First-principles data

gaseous GeMe3(NHMe), name: trimethyl(methylamino)germane
functional: PBE0-D3(BJ)//ωB97X-D3(BJ)
remark: not checked against measurements
vertical ionization energy: 8.14 eV
adiabatic ionization energy: 7.52 eV

gaseous PCl2(NCO), name: dichloro(isocyanato)phosphine
functional: CCSD(T)//ωB97X-D3(BJ)
remark: not checked against measurements
vertical ionization energy: 10.23 eV
adiabatic ionization energy: 9.55 eV
adiabatic electron affinity: 1.40 eV
anion vertical detachment energy: 3.67 eV

gaseous MoBr(CO)4, name: bromotetracarbonylmolybdenum
functional: r2SCAN-D4//ωB97X-D3(BJ)
remark: not checked against measurements
vertical ionization energy: 8.43 eV
vertical electron affinity: 3.19 eV
adiabatic electron affinity: 3.62 eV
anion vertical detachment energy: 3.82 eV

gaseous AlMe2(O2CH), name: (formato)dimethylaluminium
functional: r2SCAN-D4//ωB97X-D3(BJ)
remark: not checked against measurements
vertical ionization energy: 9.58 eV
adiabatic ionization energy: 8.87 eV

gaseous B(OEt), name: ethoxoboron
functional: r2SCAN-D4//ωB97X-D3(BJ)
remark: not checked against measurements
vertical ionization energy: 8.73 eV
adiabatic ionization energy: 8.45 eV
adiabatic electron affinity (the anion is in loosely held pieces): 1.05 eV
anion vertical detachment energy (the anion is in loosely held pieces): 2.51 eV

gaseous AlHMe2, name: hydridodimethylaluminium (DMAH)
functional: CCSD(T)//ωB97X-D3(BJ)
vertical ionization energy: 10.18 eV
adiabatic ionization energy: 9.26 eV

gaseous SiF3Cl, name: chlorotrifluorosilane
functional: B2GP-PLYP-D3(BJ)//ωB97X-D3(BJ)
vertical ionization energy: 13.28 eV
adiabatic ionization energy: 12.54 eV
adiabatic electron affinity: 0.07 eV

gaseous TeCl(OMe), name: chloro(methoxo)tellurium
functional: ωB97M-V//ωB97X-D3(BJ)
remark: not checked against measurements
vertical ionization energy: 8.58 eV
adiabatic ionization energy: 8.35 eV
vertical electron affinity: 0.42 eV
adiabatic electron affinity: 1.96 eV
anion vertical detachment energy: 3.38 eV

gaseous GeH3Br, name: bromogermane
functional: PBE0-D3(BJ)//ωB97X-D3(BJ)
vertical ionization energy: 10.41 eV

gaseous AsPhCl2, name: dichloro(phenyl)arsine
functional: B2GP-PLYP-D3(BJ)//ωB97X-D3(BJ)
remark: not checked against measurements
vertical ionization energy: 9.55 eV
adiabatic ionization energy: 9.00 eV
vertical electron affinity: 0.12 eV
adiabatic electron affinity: 1.53 eV
anion vertical detachment energy: 3.41 eV

gaseous Sn(SH)2, name: bis(sulfanyl)tin
functional: PBE0-D3(BJ)//ωB97X-D3(BJ)
remark: not checked against measurements
vertical ionization energy: 8.95 eV
adiabatic ionization energy: 8.72 eV
vertical electron affinity: 0.85 eV
adiabatic electron affinity: 1.18 eV
anion vertical detachment energy: 1.51 eV

gaseous CH2FCF3, name: 1,1,1,2-tetrafluoroethane
functional: B2GP-PLYP-D3(BJ)//ωB97X-D3(BJ)
vertical ionization energy: 13.50 eV
adiabatic ionization energy: 12.01 eV

gaseous CH2FCF2, name: 1,1,2-trifluoroethyl radical
functional: r2SCAN-D4//ωB97X-D3(BJ)
remark: not checked against measurements
vertical ionization energy: 9.77 eV
vertical electron affinity: 0.08 eV
adiabatic electron affinity (the anion is in loosely held pieces): 2.01 eV
anion vertical detachment energy (the anion is in loosely held pieces): 4.06 eV

gaseous Cr(acac)2, name: bis(acetylacetonato)chromium
functional: ωB97M-V//ωB97X-D3(BJ)
remark: not checked against measurements
vertical ionization energy: 7.49 eV
adiabatic ionization energy: 6.59 eV

gaseous Zr(OiPr), name: isopropoxozirconium
functional: B2GP-PLYP-D3(BJ)//ωB97X-D3(BJ)
remark: not checked against measurements; spin-contaminated
vertical ionization energy: 5.82 eV
adiabatic ionization energy: 5.76 eV
vertical electron affinity: 0.09 eV
adiabatic electron affinity: 0.22 eV
anion vertical detachment energy: 0.38 eV

gaseous MoCp2(OMe), name: bis(cyclopentadienyl)(methoxo)molybdenum
functional: B2GP-PLYP-D3(BJ)//ωB97X-D3(BJ)
remark: not checked against measurements
vertical ionization energy: 6.08 eV
adiabatic ionization energy: 5.30 eV
vertical electron affinity: 0.57 eV
adiabatic electron affinity: 0.95 eV
anion vertical detachment energy: 1.16 eV

gaseous In(iPr)2, name: diisopropylindium
functional: ωB97M-V//ωB97X-D3(BJ)
remark: not checked against measurements
vertical ionization energy: 6.43 eV
adiabatic ionization energy: 5.58 eV
vertical electron affinity: 0.90 eV
adiabatic electron affinity: 1.37 eV
anion vertical detachment energy: 1.59 eV

gaseous InCl2(NC4H8), name: dichloro(pyrrolidino)indium
functional: r2SCAN-D4//ωB97X-D3(BJ)
remark: not checked against measurements
vertical ionization energy: 8.26 eV
vertical electron affinity: 0.56 eV
adiabatic electron affinity: 1.99 eV
anion vertical detachment energy: 2.60 eV

gaseous MoS3, name: molybdenum trisulfide
functional: PBE0-D3(BJ)//ωB97X-D3(BJ)
remark: not checked against measurements
vertical ionization energy: 8.81 eV
vertical electron affinity: 3.18 eV
adiabatic electron affinity: 3.56 eV
anion vertical detachment energy: 4.07 eV

gaseous Ag(PF3), name: (trifluorophosphine)silver
functional: ωB97M-V//ωB97X-D3(BJ)
remark: not checked against measurements
vertical ionization energy: 6.79 eV
adiabatic ionization energy: 6.29 eV
vertical electron affinity: 1.06 eV
adiabatic electron affinity: 1.38 eV
anion vertical detachment energy: 1.46 eV

gaseous SO2F2, name: sulfuryl fluoride
functional: PBE0-D3(BJ)//ωB97X-D3(BJ)
remark: not checked against measurements
vertical ionization energy: 13.28 eV
adiabatic ionization energy: 12.71 eV
anion vertical detachment energy: 4.28 eV

gaseous SiHEt2, name: diethylhydridosilicon
functional: PBE0-D3(BJ)//ωB97X-D3(BJ)
remark: not checked against measurements
vertical ionization energy: 7.51 eV
adiabatic ionization energy: 6.52 eV
vertical electron affinity: 0.35 eV
anion vertical detachment energy: 1.40 eV

gaseous SnH(NMe2)2, name: bis(dimethylamido)hydridotin
functional: ωB97M-V//ωB97X-D3(BJ)
remark: not checked against measurements; spin-contaminated
vertical ionization energy: 6.97 eV

gaseous IrHF3, name: trifluorohydridoiridium
functional: PBE0-D3(BJ)//ωB97X-D3(BJ)
remark: not checked against measurements
vertical ionization energy: 10.80 eV
adiabatic ionization energy: 10.14 eV
vertical electron affinity: 2.32 eV
adiabatic electron affinity: 3.66 eV
anion vertical detachment energy: 4.29 eV

gaseous BMe(NEt2), name: (diethylamido)(methyl)boron
functional: CCSD(T)//ωB97X-D3(BJ)
remark: not checked against measurements
vertical ionization energy: 6.82 eV
adiabatic ionization energy: 5.45 eV

gaseous GaCl(NMe3), name: chloro(trimethylamine)gallium
functional: B2GP-PLYP-D3(BJ)//ωB97X-D3(BJ)
remark: not checked against measurements
vertical ionization energy: 8.24 eV
adiabatic ionization energy: 7.59 eV

gaseous InMe(CF3), name: methyl(trifluoromethyl)indium
functional: ωB97M-V//ωB97X-D3(BJ)
remark: not checked against measurements
vertical ionization energy: 7.87 eV
adiabatic ionization energy: 6.78 eV
vertical electron affinity: 1.55 eV
adiabatic electron affinity: 2.09 eV
anion vertical detachment energy: 2.41 eV

gaseous SnEtCl, name: chloro(ethyl)tin
functional: r2SCAN-D4//ωB97X-D3(BJ)
remark: not checked against measurements
vertical ionization energy: 8.26 eV
adiabatic ionization energy: 7.89 eV
vertical electron affinity: 1.16 eV
adiabatic electron affinity: 1.35 eV
anion vertical detachment energy: 1.41 eV

gaseous HfHCl3, name: trichlorohydridohafnium
functional: r2SCAN-D4//ωB97X-D3(BJ)
remark: not checked against measurements
vertical ionization energy: 11.23 eV
adiabatic ionization energy: 10.43 eV
vertical electron affinity: 0.57 eV
adiabatic electron affinity: 0.99 eV
anion vertical detachment energy: 1.96 eV

gaseous PH(SiH3), name: hydrido(silyl)phosphorus
functional: r2SCAN-D4//ωB97X-D3(BJ)
remark: not checked against measurements
vertical ionization energy: 9.58 eV
adiabatic ionization energy (the cation is rearranged): 7.81 eV
vertical electron affinity: 1.59 eV
adiabatic electron affinity: 1.77 eV
anion vertical detachment energy: 1.89 eV

gaseous YI2(OH), name: hydroxodiiodoyttrium
functional: CCSD(T)//ωB97X-D3(BJ)
remark: not checked against measurements
vertical ionization energy: 9.45 eV
adiabatic ionization energy (the cation is rearranged): 8.82 eV
adiabatic electron affinity: 1.34 eV

gaseous LaO(OH), name: hydroxooxolanthanum
functional: B2GP-PLYP-D3(BJ)//ωB97X-D3(BJ)
remark: not checked against measurements
vertical ionization energy: 8.60 eV
adiabatic ionization energy: 8.22 eV
vertical electron affinity: 0.64 eV
adiabatic electron affinity: 0.66 eV
anion vertical detachment energy: 0.74 eV